DFT results

LAK on r²SCAN geometries predicts that an O atom (bonded to 2 In, 1 Ga and 1 Zn; 2.76 Å from the defect) at interstitial H (charge +1; as a hydroxyl; nearest metals In at 2.4 Å, In at 2.6 Å, Ga at 2.9 Å, Ga at 3.0 Å and Zn at 3.2 Å) in low-density amorphous structure of InGaZnO₄ at 5.24 grams per cubic centimetre (remark: such values missed their lab check; a learned potential made the glass) has an electric quadrupole coupling constant C_Q of the O-17 nucleus of -3.63 MHz.